Computed values

crystal	space group	system	theory	remark	result
gas-phase dissociation TaEt → Ta + C2H5	-	-	ωB97M-V//ωB97X-D3(BJ)	not checked against measurements; an atom's spin-orbit lowering may be too small	BDE(0 K) 2.26 eV
surface reaction TaNI$_{4}$(a) → TaNI$_{3}$(a) + I(a) on the N termination of ε-TaN(10-11)	-	-	harmonic transition-state theory on RPBE//rev-vdW-DF2	-	base-10 logarithm of the forward reaction rate constant in s⁻¹ at 200 °C 12.2; base-10 logarithm of the forward reaction rate constant in s⁻¹ at 300 °C 12.3; base-10 logarithm of the forward reaction rate constant in s⁻¹ at 400 °C 12.3; log10(k$_{rev}$/s⁻¹) at 300 °C, per site at unit coverages 2.1
amorphous indium gallium oxide with an atomic In:Ga ratio of 3:1	-	O atom (bonded to 3 In and 1 Ga; 3.93 Å from the defect) at interstitial H (charge +1; as a hydroxyl; nearest metals In at 2.6 Å, In at 2.6 Å, Ga at 2.8 Å, In at 2.8 Å and In at 3.2 Å)	r2SCAN	such values missed their lab check; a learned potential made the glass; includes a lasting rearrangement of the glass	¹⁷O quadrupole coupling constant (C_Q) 1.86 MHz; quadrupolar asymmetry parameter η$_{Q}$ 0.16
gaseous TiCl(NH2)3	-	name: triamidochlorotitanium	binary-encounter-Bethe (BEB) theory on Hartree-Fock orbitals with an ωB97M-V threshold	not checked against measurements; Hartree-Fock's electronic state may differ from DFT's	σ$_{max}$ (total electron-impact ionization) 14.1 Å²; electron energy at the peak of the ionisation cross section 77 eV
monoclinic hafnium(IV) oxide	P2$_{1}$/c, monoclinic	point defect Ca$_\text{Hf}$, charge -2, no free-carrier scattering, 1e20 defects/cm³, axes a < b < c	HSE06 (partly with r²SCAN force constants) + T-matrix and Boltzmann transport	the same calculation in r2SCAN missed its lab check on dopants that give free carriers; the defect's scattering is probably a little low; the host's anharmonic force constants fit less well than usual	a-axis phonon thermal conductivity at room temperature 11.9 W m⁻¹ K⁻¹; phonon thermal conductivity in the b direction at room temperature 12.7 W m⁻¹ K⁻¹; κ$_{ph}$ (⊥ ab, T = 300 K) 10.1 W m⁻¹ K⁻¹
Ru(0001) (bare) versus SiOCH, represented by methylated amorphous SiO$_{2}$ with 2.8 Si–CH$_{3}$ and 1.4 OH per nm²	-	initial uptake of bis(acetylacetonato)dicarbonylruthenium after the inhibitor (dimethylamino)trimethylsilane (100 Pa; a full layer wherever it stays), precursor at 10 Pa	transition-state theory on optB88-vdW//r²SCAN+rVV10 (no better than guessing on published processes)	r2SCAN+rVV10 missed its lab check on sticking probabilities; first steps on ideal surfaces, not a film's selectivity; one patch of a glass that a learned potential made; the slab may have a lower form; this approach missed its lab check on selectivity; uptake on Ru(0001) is rough; uptake on SiOCH is rough	log10 of the uptake rate ratio of Ru(0001) to SiOCH at 150 °C 14.1
Si(110), with one H on each top Si atom versus amorphous SiO2 with 4.1 OH per nm²	-	initial uptake of methylsilane with no inhibitor, precursor at 10 Pa	transition-state theory on rev-vdW-DF2//r²SCAN+rVV10 (no better than guessing on published processes)	this method missed its lab check on sticking probabilities; first steps on ideal surfaces, not a film's selectivity; one patch of a glass that a learned potential made; the slab has a lower form; this approach missed its lab check on selectivity; uptake on H-terminated Si(110) may be too low	log10 of the uptake rate on H-terminated Si(110) over that on SiO2 (400 °C) -8.0; log10 of the uptake rate on H-terminated Si(110) over that on SiO2 (500 °C) -6.7; log10 of the uptake rate on H-terminated Si(110) over that on SiO2 (600 °C) -5.8
gaseous ReO3F	-	name: fluorotrioxorhenium	binary-encounter-Bethe (BEB) theory on Hartree-Fock orbitals with an ωB97M-V threshold	not checked against measurements; Hartree-Fock's electronic state may differ from DFT's	σ$_{ion}$ (total, electron impact, 15 eV) 0.144 Å²; σ$_{ion}$ (total, electron impact, 20 eV) 1.12 Å²; σ$_{ion}$ (total, electron impact, 30 eV) 3.62 Å²; σ$_{ion}$ (total, electron impact, 50 eV) 6.29 Å²; σ$_{ion}$ (total, electron impact, 70 eV) 7.38 Å²; σ$_{ion}$ (total, electron impact, 100 eV) 7.87 Å²
Li$_{8}$Pb$_{3}$	R-3m, rhombohedral	r2SCAN structure	r²SCAN+SOC + Boltzmann transport with a constant mean free path	the same calculation in r2SCAN missed its lab check; so anisotropic that a polycrystal's value can lie far from the mean	ordinary R$_{H}$ at 295 K (H ∥ a, low-field limit, negative if electron-like) -0.965 ×10⁻¹⁰ m³/C; ordinary part of the weak-field Hall coefficient at 295 K for H//c (R$_{H}$ < 0 if electron-like) 5.11 ×10⁻¹⁰ m³/C; ordinary R$_{H}$ at 295 K (low-field limit, directional average, negative if electron-like) 1.06 ×10⁻¹⁰ m³/C
[Ce(C$_{2}$H$_{3}$O$_{2}$)(H$_{2}$O)$_{7}$]2+ in water	-	tricapped trigonal prismatic, doublet, ligand bound by 2 carboxyl O; ligand, in any protonation state: acetate	ωB97M-V/SMD//B3LYP-D4 with no outer waters	-	IAO net charge q(Ce) 1.47 e; intrinsic atomic orbital charge on the acetate ligand -0.59 e; average intrinsic atomic orbital (IAO) charge per coordinated water molecule 0.16 e; IAO partial charge of the most positively charged hydrogen atom 0.428 e; atomic spin population of cerium 1.01
amorphous In-Ga-Zn-O (In:Ga:Zn = 2:2:1)	-	O atom (bonded to 2 In and 2 Zn; 3.04 Å from the defect) at interstitial H (charge +1; as a hydroxyl; nearest metals Zn at 2.4 Å, Zn at 2.6 Å, In at 2.7 Å, In at 2.7 Å and In at 2.8 Å)	HSE06 on r²SCAN geometries	such values missed their lab check; a learned potential made the glass	¹⁷O quadrupole coupling constant (C_Q) 2.38 MHz
amorphous In-Ga oxide (In:Ga = 1:1)	-	Ga atom (bonded to 5 O; to 4 O without the defect; 3.46 Å from the defect) at an O vacancy (charge +2; the missing O was bonded to 3 In; nearest metals In at 1.9 Å, In at 2.3 Å, In at 2.4 Å, In at 3.1 Å and Ga at 3.2 Å)	r2SCAN	such values missed their lab check; a learned potential made the glass; the sign means little, as η is near 1	gallium-71 quadrupolar coupling C_Q 21.7 MHz; quadrupolar asymmetry parameter η$_{Q}$ 0.90
gas-phase dissociative electron attachment e⁻ + ZnEt(nPr) → ZnEt + nPr⁻	-	-	ωB97M-V//ωB97X-D3(BJ)	not checked against measurements	thermochemical onset at 0 K 2.93 eV
low quartz (silicon(IV) oxide)	-	F$_\text{O}$-F$_\text{O}$, charge +1, spin 1/2, about C1 symmetry, nucleus: Si with 3 O at 1.59 to 1.60 Å, with the most spin	DD-PBE0 on HSE06 geometries	this charge is never the stable one	N↑ − N↓ in the atom's Voronoi cell 0.416 electrons
Zr$_{4}$CuP	P4/mcc, tetragonal	r2SCAN structure	HSE06	-	ρ₀λ product along a (constant mean free path approximation) 22.6 ×10⁻¹⁶ Ω m²; ρ₀λ product along c (constant mean free path approximation) 13.3 ×10⁻¹⁶ Ω m²; product of bulk resistivity and electron mean free path ρ$_{0λ}$ (constant λ, conductivity averaged over directions) 18.3 ×10⁻¹⁶ Ω m²
fluorinated α-phase Al$_{2}$O$_{3}$(0001) with 15.3 F per square nanometre	-	ligand transfer F* + AlCl(CH3)2 → Cl* + AlF(CH3)2, which hands Cl to a top Al atom (originally bonded to 3 O and 3 F; already with 1 Cl in place of as many F), 1.37 nm² cell	transition-state theory on r²SCAN+rVV10	this method missed its lab check on barriers; a lower path may exist; a surface atom is also pulled from its site; the products lie above the transition state	base-10 logarithm of the forward rate per unoccupied site in s⁻¹, from the gas at 1 Torr, 150 °C -13.0; base-10 logarithm of the forward rate per unoccupied site in s⁻¹, from the gas at 1 Torr, 250 °C -10.5; base-10 logarithm of the forward rate per unoccupied site in s⁻¹, from the gas at 1 Torr, 350 °C -8.8; base-10 logarithm of the forward rate constant in s⁻¹ at 150 °C, with the adsorbed state as the initial state -5.0; base-10 logarithm of the forward rate constant in s⁻¹ at 250 °C, with the adsorbed state as the initial state -1.8; base-10 logarithm of the forward rate constant in s⁻¹ at 350 °C, with the adsorbed state as the initial state 0.4
gaseous GeHCl⁺	-	doublet, cation of: chlorogermylene	ωB97X-D3(BJ)	-	Ge-H internuclear distance 1.571 Å; Ge-Cl internuclear distance 2.049 Å; Cl–Ge–H angle 116 deg
InP(100)-(2×2), ending in P dimers with one H each	-	band of the P-H stretch of PH bonded to two In and P (4 modes per cell), 1.4 nm² cell	PBEsol	-	intensity-weighted mean harmonic frequency 2321 cm⁻¹
a-HfO$_{2}$-coated a-InGaZnO$_{4}$	-	Ga atom (bonded to 3 O at 1.91 to 2.00 Å and 1 In at 2.96 Å; 1.6 Å from the defect's centre; 6.6 Å into the amorphous InGaZnO4 from the interface) at an O vacancy (charge 0; 6.5 Å into the amorphous InGaZnO4 from the interface) in a stack	r²SCAN ΔSCF on HSE06 geometries	atoms' shifts narrowly missed their lab check; one small model of the interface	ΔE$_{B}$(Ga 2p) referenced to the average line position inside the a-InGaZnO$_{4}$ layer without the defect -0.18 eV
NiSi	Pnma	(102) surface, outer planes as cut: Ni/Si/Ni/Ni at depths of 0.0/0.1/0.6/1.3 Å, axes: 5.2 × 3.4 × 5.6 Å	r²SCAN+rVV10//rev-vdW-DF2	not checked against measurements	γ$_{surf}$ (at mid-range chemical potentials) 3.19 J/m²
GaAs(110), with one OH on each top Ga and one H on each top As	-	surface As atom (bonded to H and 3 Ga; 1.6 Å below the surface's top heavy atom; one of 6 alike)	PBEsol ΔSCF on r²SCAN+rVV10 geometries	its lab check passed, but had no case like this; the surface is metastable, as it has a lower form; its calibration, in a metal, may not carry over	As 3d5/2 BE (vs. E$_{vac}$, one-point calibration to experiment) 46.31 eV
β-trisilicon tetranitride	-	point defect Fe$_\text{i}$, charge +2, spin 2, about Ci symmetry, nucleus: N with 3 Si at 1.76 to 1.78 Å and 1 Fe at 2.38 Å, 2.38 Å from the atom with the most spin, mean of 6 alike	HSE06	-	isotropic part of the nitrogen-14 hyperfine tensor 2.48 MHz; dipolar hyperfine coupling T of ¹⁴N (A∥ = A$_{iso}$ + 2T) 0.79 MHz; ¹⁴N NQCC -1.17 MHz; electric field gradient asymmetry parameter 0.23; N↑ − N↓ in the atom's Voronoi cell 0.035 electrons; local s-channel spin population (PAW-sphere projection) 0.004 electrons
reaction Mo(CH2CHCH2)Cp(CO)2* + O* → Mo(CH2CHCH2)Cp(CO)* + CO2* on Mo(110)	-	-	harmonic transition-state theory on optB88-vdW//rev-vdW-DF2	the same calculation in rev-vdW-DF2 missed its lab check on barriers	lg(k$_{f}$/s⁻¹) at 200 °C, site-normalised, unit coverages -6.5; lg(k$_{f}$/s⁻¹) at 300 °C, site-normalised, unit coverages -3.0; lg(k$_{f}$/s⁻¹) at 400 °C, site-normalised, unit coverages -0.6; log10(k$_{rev}$/s⁻¹) at 300 °C, per site at unit coverages 9.3
the aqueous reaction H2O + GeH3(GeH3) → H2 + GeH2(OH)(GeH3)	-	undissociated molecules at 1 mol/L in pure water, no explicit solvent	r²SCAN-D4/SMD//B3LYP-D4	checked against only a few measurements	ΔG$_{rxn}$ at 25 °C -0.1 kJ mol⁻¹